{"formula": "HfTi2Pd", "sg": "No. 99", "xc": "r2SCAN", "average volume of hafnium atoms by Bader partitioning [Å3]": 18.9, "average volume of titanium atoms by Bader partitioning [Å3]": 14.4, "average volume of palladium atoms by Bader partitioning [Å3]": 22.0}
{"formula": "Sr3Y3ScTe8", "sg": "No. 166", "xc": "r²SCAN+rVV10", "average volume of strontium atoms by Bader partitioning [Å3]": 20.1, "average volume of yttrium atoms by Bader partitioning [Å3]": 16.9, "average volume of scandium atoms by Bader partitioning [Å3]": 12.8, "average volume of tellurium atoms by Bader partitioning [Å3]": 47.4}